Computed values

crystal; space group; system; functional; distance from the Se atom to its nearest neighbour, O (charge +6) [Å]; displacement of the Se atom from the lattice site (charge +6) [Å]; distance from the Se atom to its nearest neighbour, O (charge +4) [Å]; displacement of the Se atom from the lattice site (charge +4) [Å]; distance from the Se atom to its nearest neighbour, Zr (charge 0) [Å]; displacement of the Se atom from the lattice site (charge 0) [Å]
ordered Hf0.5Zr0.5O2; Cmmm; Se-on-O substitution (Se_O), at the 4j Wyckoff position with 2 Hf and 1 Zr nearest neighbors at an average distance of 2.10 Å; r²SCAN; 1.68; 1.74; 1.76; 1.66; 2.49; 0.67